{"compound": "CO2", "space_group": "P6_222", "method": "r2SCAN", "formation energy [eV/atom]": -0.67}